Calculated properties

| Compound | Symmetry | System | Method | Remark | Result |
|---|---|---|---|---|---|
| AlB2As3 | P63mc | - | MACE-MPA-0 (machine-learned potential) | - | average volume per atom 16.8 Å³ per atom |
| Al3Cu2Ir2 | I4mm | - | r2SCAN+rVV10 | - | computed bandgap 0.00 eV |
| ordered SrCuCrTe0.5S2.5 | Pm | - | WC | - | net spin moment 0.50 μB per atom |
| Ca4NbO9Ta | P3c1 | - | PBEsol | doubtful | harmonic mean of the directional hole effective masses 5.858 m₀ |
| ordered In0.5Sc0.5BN2 | P3m1 | - | MACE-MPA-0 (machine-learned potential) | without LO-TO splitting | highest-frequency Γ mode without LO–TO splitting 1105 cm⁻¹ |
| CaGaSn4 | Immm | - | r2SCAN | - | average volume per atom 26.7 Å³ per atom |
| Ba4NiBiO8 | Cmmm | +4.5% uniaxial strain along [001] | PBEsol+DMFT | - | largest screened d-shell local moment in the paramagnetic phase 0.702 Bohr magnetons; largest instantaneous d-shell moment m_inst 1.327 Bohr magnetons; quasiparticle mass enhancement factor m*/mb 3.218 |
| ReSe2Te2V | P-6m2 | with the lattice vectors of MoReSe2Te2 | rev-vdW-DF2 | - | average nearest-neighbour interatomic distance 2.610 Å; mean distance between the vanadium site and the 6 closest atoms 2.681 Å |